DFT results

crystal  space group  system  theory  remark  result
CaF2-type platinum dialuminide  -  -  r2SCAN+rVV10  -  density of states N(E) averaged over approximately EF ± 0.4 eV 0.373 states/eV per atom
Zr4BN2  P21/m  neutral N vacancy, 28-atom cell  PBEsol  doubtful: it relaxed to a cell whose proportions differ from the given one's by over 8%  density of states N(E) averaged over approximately EF ± 0.4 eV 0.490 states/eV per atom
tetragonal NiCo5Ir  I4mm, No. 107  -  r2SCAN  -  density of states N(E) averaged over approximately EF ± 0.4 eV 0.927 states/eV per atom; DOS spin polarization near EF -53.23 %; maximum atom-resolved spin moment 2.003 Bohr magnetons
tetragonal Zn4Zr3Se  I4/mcm, No. 140  substitutional Mg on the Zn site, 1 of 16 replaced  PBEsol  -  density of states N(E) averaged over approximately EF ± 0.4 eV 0.498 states/eV per atom
rhombohedral AlZn2Y4Mg  R-3m, No. 166  substitutional Sc on the Y site (14-fold site), 1 of 16 replaced  HSE06  -  density of states N(E) averaged over approximately EF ± 0.4 eV 0.638 states/eV per atom
orthorhombic SnIr2La5  Fmmm, No. 69  substitutional Bi on the Sn site, 1 of 4 replaced  MGGAC  -  density of states N(E) averaged over approximately EF ± 0.4 eV 0.939 states/eV per atom
tetragonal Ti2Ge  P4/nmm, No. 129  neutral interstitial H atom, 24-site supercell  r2SCAN  -  density of states N(E) averaged over approximately EF ± 0.4 eV 0.797 states/eV per atom
cubic AuMg3N  Pm-3m, No. 221  -  rev-vdW-DF2  -  density of states N(E) averaged over approximately EF ± 0.4 eV 0.303 states/eV per atom